DFT results

r2SCAN on r2SCAN+rVV10 geometries predicts that a surface Si atom (bonded to 3 Si, and to N of the adsorbate; 0.2 Å below the adsorbate-free surface's top heavy atom) beside reacted SiH2(NEt2)2 (split into C4H12NSi (on Si) and C4H10N (on Si)) on bare Si(100) in the p(2×2) buckled-dimer reconstruction (coverage = 0.42/nm2) (remark: other products may be lower) has a Bader atomic charge q(Si) in the electronic ground state of 0.95 e and a net Bader charge of the core-ionized silicon atom, core-hole charge included of -0.14 e.

harmonic transition-state theory on rev-vdW-DF2 predicts that the reaction C2H2* → CHC* + H* on Si-terminated ZrSi2(021) (axes c < a < b) (remark: this method missed its lab check on barriers) has a base-10 logarithm of the forward reaction rate constant in s⁻¹ at 200 °C of 5.6, a base-10 logarithm of the forward reaction rate constant in s⁻¹ at 300 °C of 6.9, a base-10 logarithm of the forward reaction rate constant in s⁻¹ at 400 °C of 7.9, a lg(k_rev/s⁻¹) at 300 °C, site-normalised, unit coverages of 7.4 and a log10 of the reaction probability per incident gas molecule at 300 °C of 0.0.

r2SCAN molecular dynamics predicts that the recoil ejection of NH3 from the surface of NH2/NH3 (3:1) on GaN(0001), one ligand per top Ga atom (2.521 eV of recoil energy imparted along the outward normal to the entire NH3 moiety, attached via 1 N–Ga bond with its N lying 0.55 Å beneath the topmost atom, 1.05 nm² simulation cell, 0 K, single run) (remark: may be off, as the trajectory didn't conserve energy well) has a restoring force on NH3 at 10.3 fs of 1.79 eV/Å, a restoring force on NH3 at 23.8 fs of 1.15 eV/Å, a restoring force on NH3 at 40.3 fs of 0.43 eV/Å, a restoring force on NH3 at 59.8 fs of 0.23 eV/Å, a restoring force on NH3 at 82.3 fs of 0.19 eV/Å and a restoring force on NH3 at 107.8 fs of 0.09 eV/Å.

optB88-vdW//rev-vdW-DF2 gives CH3Cl* on Al-terminated Ni2Al3(10-11) (remark: the same calculation in rev-vdW-DF2 missed its lab check) an adsorption energy E_ads (negative = bound) of -0.48 eV and a formation energy relative to CH4(g), HCl(g) and H2(g) of 0.34 eV.